We ran GGA-PBEsol on a (100)-oriented film of YRh2Ga2 (about 8 Å thick, orientation given in the ordered crystal's axes, with zinc in place of the outermost gallium) and found that its workfunction is 4.20 eV.